Computed values

With PET-OMAD-S (machine-learned potential), we obtain for Ta5VN3 [Cm] an average volume per atom of 12.7 Å³ per atom.
With PET-OMAD-S (machine-learned potential), we obtain for Ag1 Li1 Nb2 O6 [R3] (+1.2% biaxial strain in the (0001) plane) an average volume per atom of 12.3 Å³ per atom.